Computed values

Compound & Symmetry & System & Method & Remark & Result \\
\hline
Sc$_{2}$Se$_{3}$ & P2$_{1}$/m & - & r2SCAN+D3(BJ)-ATM & - & E$_{f}$ -1.96 eV/atom \\
ordered Sc$_{0.5}$In$_{0.5}$N & Pmma & - & B3PW91 & - & calculated widest gap in the density of states around E$_{F}$ 2.317 eV; calculated E$_{LUMO}$ − E$_{HOMO}$ 2.317 eV \\
Tl$_{3}$AgH$_{4}$ & Imm2 & - & HSE06 & - & E$_{f}$ 0.31 eV/atom \\
(101)-oriented BaY$_{4}$In$_{5}$ surface & P4/mmm & 11.1 Å thick layer & r²SCAN & - & work function φ 3.26 eV \\
BaMg3 & P63/mmc & (0001) surface, 5.4 Å film & SCAN+rVV10 & doubtful & density of states within about 0.2 eV of the Fermi energy 0.659 states/eV per atom \\
Hf$_{2}$ZrSe$_{6}$ & C2/m & - & rev-vdW-DF2 & doubtful: the gap is so narrow that the bands may be inverted & m$_{e}$* 0.42 m₀ \\
(010)-oriented Cd$_{2}$HgTe$_{3}$ surface & Imm2 & 13.8 Å thick layer & r²SCAN & - & electron affinity χ 4.14 eV \\
Sn$_{3}$SiSeO$_{7}$ & C2 & - & MACE-MPA-0 (machine-learned potential) & - & highest zone-center phonon frequency of the computed cell 759.1 cm-1 \\
Ba$_{2}$LaRh & P4/nmm & - & PBEsol & - & single-crystal elastic constant C44 9.49 GPa; ν$_{H}$ 0.254; polycrystalline longitudinal sound velocity 2.561 km s⁻¹; polycrystalline shear wave velocity 1.470 km s⁻¹; Debye temperature from elastic constants 142.5 K \\
GaAl2P3 & C2221 & (110) surface, 5.2 Å film & HSE06 & - & VBM depth below vacuum 6.25 eV \\
ScPt$_{2}$In & P4/mmm & - & PET-MAD-S 1.6 (machine-learned potential) & - & E$_{f}$ -0.99 eV/atom \\
V$_{5}$Mo$_{3}$ & P4/mmm & - & PBEsol & - & density of states within about 0.2 eV of the Fermi energy 0.998 states/eV per atom \\
CaMgAg5 & I-4m2 & (100) surface, 7.1 Å film & MGGAC & doubtful & density of states within about 0.2 eV of the Fermi energy 0.292 states/eV per atom \\
LaYCu$_{2}$Si$_{2}$ & - & film with its surfaces parallel to the (11-20) planes, film thickness ~8 Å, plane indexed on the ordered lattice, Au replacing the outermost Cu atoms & PBEsol & - & avg. NN distance r$_{NN}$ 2.575 Å; height difference Δz between the highest and lowest atoms 6.326 Å; distance from a substituent to the closest unsubstituted atom of the slab 2.435 Å \\
Zr$_{3}$Pt$_{2}$PdAlIn$_{2}$ & Amm2 & - & HSE06 & - & calculated bandgap energy 0.00 eV \\
Ag2ZnBr4 & P-42m & - & r²SCAN & - & cell volume per atom 30.6 Å3/atom \\
ordered HfS$_{0.25}$Se$_{1.5}$Te$_{0.25}$ & Cm & nanosheet, layer count 2 & HSE06+D3 & - & electron affinity χ 4.83 eV \\
Sc5GaN6 & C2/m & (010) surface, 9.4 Å film & HSEsol & - & VBM depth below vacuum 4.09 eV \\
(0 1 0)-oriented Na3HoCl6 surface & P2_1/c, #14 & 3.6 Å thin film & PET-OMat-S+D3(BJ) (machine-learned potential) & - & specific surface energy 0.52 J m-2 \\
(010)-oriented CaPdGe surface & P2$_{1}$/c & 8.6 Å thick layer & PBEsol & - & density of states within about 0.2 eV of the Fermi energy 0.567 states/eV per atom \\
Mg5Al9 & R-3m & neutral Al vacancy (site 3 of 3), 56-atom cell & HSE06 & - & density of states within about 0.4 eV of the Fermi energy 0.360 states/eV per atom \\
InGaS$_{3}$ & Cc & - & r²SCAN & - & Ga–neighbour distance averaged over the 4 closest atoms 2.299 Å; In–neighbour distance averaged over the 4 closest atoms 2.479 Å \\
Mg4IrZn & I4/m & Ag substituting for Ir, 1 in 10 & PBEsol & - & density of states within about 0.4 eV of the Fermi energy 0.420 states/eV per atom \\
(100)-oriented PdAg$_{2}$ surface & Pnma & 11.5 Å thick layer & HSE06 & - & work function φ 4.39 eV \\